DFT results

With r2SCAN, we obtain for orthorhombic MgSr₂N₂ (Ibam, #72) a NN Mg–N separation of 2.16 Å and a NN Sr–N separation of 2.56 Å.
With r²SCAN+rVV10, we obtain for monoclinic TlGeCl₂F (P2₁/m, #11) a NN Ge–F separation of 1.81 Å, a NN Ge–Cl separation of 2.36 Å and a NN Tl–F separation of 2.81 Å.